Calculated properties

## Ga at the Mo/TiN coincidence phase boundary, (110) plane of Mo against the Ti-terminated (111) plane of TiN, 1 solute per 0.98 nm², 14:13 surface unit cell match, twist angle 0.8°, TiN strain 0.2% and -2.7%
GGA-PBEsol results
remark: the same calculation in r2SCAN missed its lab check; an idealized interface, with no sites tried inside the TiN
Rice-Wang change in the work of separation per solute atom (negative if embrittling) (solute on the TiN fracture surface): 0.04 eV

## C (carbon) (Fd-3m), beryllium–magnesium defect pair (Be_C–Mg_C), charge q = 0, electron spin 1, symmetry ≈ C_3v
HSE06 results
remark: such values missed their lab check; not corrected for spin contamination
zero-field splitting D (spin-spin part only): 2484 MHz
size of the zero-field splitting E (spin-spin part only): 0.00 MHz

## substitutional N on an O site near the amorphous HfO2/amorphous InGa3Zn2O8 interface, at a depth of 5.5 Å in amorphous HfO2 from interface 1, 4-fold coordinated by Hf
HISS results
remark: one site in one model; includes a wider rearrangement of the stack; the same calculation in HSE06 missed its lab check
effective correlation energy U (charge +2): 0.91 eV
effective correlation energy U (charge +1): -0.70 eV
effective correlation energy U (charge 0): 0.22 eV

## α-cristobalite SiO2(101) with 4.9 single silanols per nm², band of the O-H stretch of weakly hydrogen-bonded OH bonded to Si (the lower in wavenumber of 2 such; one mode per cell) at the reacting site before the step O-HfI3* + H → O-HfI2* + HI (earlier: HfI4 binds at O-H and loses I as HI), 1.6 nm² cell
GGA-PBEsol results
remark: such values missed their lab check in r2SCAN+rVV10
harmonic wavenumber: 3420 cm-1

## CH2OH* dissociation to CHOH* + H* at the (100) surface of rhodium
optB88-vdW//rev-vdW-DF2 results
remark: not checked against measurements
reaction energy (each species adsorbed separately): -0.32 eV

## decomposition of surface-bound SiH3Cl to surface-bound SiH3 and Cl on Si-terminated Mo3Si(110) bearing an Cl precoverage of 8.9 per nm², periodic surface cell of 1.35 square nanometres
harmonic transition-state theory on r2SCAN+rVV10//rev-vdW-DF2 results
remark: the same calculation in rev-vdW-DF2 missed its lab check on clean surfaces' barriers; the saddle has no imaginary mode on a rigid slab; the layer rearranges into a higher form than its reference, and a lower one may exist; DFT didn't follow the whole path
log10 of the forward rate constant in s⁻¹ (200 °C): -20.2
log10 of the forward rate constant in s⁻¹ (300 °C): -14.9
log10 of the forward rate constant in s⁻¹ (400 °C): -11.3
log10 of the reaction probability per collision from the gas (300 °C, if the layer doesn't block it): -27.1

## COOH* dissociation to CO2* + H* on the Ti5Si3(0001) surface exposing both Si and Ti
RPBE//rev-vdW-DF2 results
remark: the program warned about an electronic state
activation barrier from the adsorbed reactant: 0.56 eV

## adsorbed CH3CH(CH3)NCCH2 on the Al/Cu-terminated (001) facet of the η2 phase of CuAl (lattice parameters a > c > b)
rev-vdW-DF2 results
zero-point energy change on adsorption: 0.06 eV
net Bader charge on the adsorbate: -1.59 e
work function change on adsorption (one adsorbate per 1.23 nm²): -0.30 eV
highest harmonic wavenumber of the adsorbate: 3038 cm-1